Computed values

When BaMnP (space group P4/nmm) is calculated with DFT-LDA, the net magnetization is 0.46 Bohr magnetons per atom. We ran SevenNet-l3i5 (machine-learned potential) on Ta2RhAl3 (space group P63/mmc) and found that its lowest ω_opt(Γ) (< 0 if imaginary) is 64.31 cm-1. We ran r²SCAN+D4 on BaLaCu4 (space group P6/mmm) (lattice parameters set to BaLaZn4 values) and found that its density of states N(E) averaged over approximately E_F ± 0.2 eV is 0.547 states/eV per atom. When gallium(III) nitride (GaN) (space group P42/mnm) is calculated with M11-L, the calculated direct band gap is 2.223 eV. In the lab, GaN (P63mc) shows a band gap of 3.45 eV (298 K, direct). When Ti3In2Al (space group P4/mmm) is calculated with GGA-PBEsol, the C33 is 154.9 GPa, the C44 is 93.10 GPa, the unscreened plasma energy averaged over polarisation directions is 3.950 eV, the intraband plasma frequency ω_p (E ∥ ab) is 4.516 eV, the direction-averaged ρλ is 10.95 10⁻¹⁶ Ω m² and the ρ_0λ within the basal plane is 8.707 10⁻¹⁶ Ω m². We ran HSE on ZnPb2HgS4 (space group P-42m) (lattice parameters set to ZnCd2HgS4 values) and found that its ⟨d_NN⟩ is 2.380 Å and its average nearest-neighbor distance at the 4-coordinate Pb site is 2.680 Å. We ran HSE on VMnAl2 (space group F-43m) and found that its calculated direct band gap is 0.669 eV. When CrAg3S4 (space group P-43m) is calculated with GGA-PBEsol, the heat of formation is -0.20 eV per atom.